First-principles data

CoAg (P3m1, no. 156); MACE-MPA-0 (machine-learned potential); V/N: 14.8 Å3/atom
Bi$_4$Ni (P4/nbm, no. 125); MACE-MPA-0 (machine-learned potential); G$_{Hill}$: 10.08 GPa; polycrystalline Young's modulus (Hill): 28.13 GPa; stiffness matrix element C11: 96.89 GPa; stiffness matrix element C12: 41.65 GPa; stiffness matrix element C13: 29.28 GPa; stiffness matrix element C33: 45.14 GPa
Li2BiSbO6 (R3), -0.8% biaxial strain in the (0001) plane; DFT (LDA) (remark: doubtful); m$_h$* (harmonic average over directions): 3.304 mₑ
rubidium hydroxide (RbOH) (Cmcm, no. 63); DFT (r2SCAN); V/N: 16.9 Å3/atom